DFT results

Formula, Space group, Case, Theory, Remark, Formation energy [eV]
CaMg2Pt, Pnma, "neutral Ca vacancy, 32-atom cell, from the pure elements", PET-OMAD-S (machine-learned potential), -, 2.03
Pd4YMg3, #123, "neutral Pd vacancy, 32-atom supercell, elemental reference states", mBEEF, doubtful: it includes the strain energy of another functional's geometry, 1.71